{"formula": "monolayer boron phosphide on a polar monolayer of CuInP2Se6", "case": "2×2 on 1×1 cells, the polar layer strained to fit", "xc": "r²SCAN+rVV10", "remark": "not checked against measurements", "biaxial strain of the CuInP2Se6 layer [%]": -0.28, "magnitude of the electrostatic potential step across a lone CuInP2Se6 layer on this lattice [V]": 0.375, "biaxial strain of the boron phosphide layer [%]": 0.00}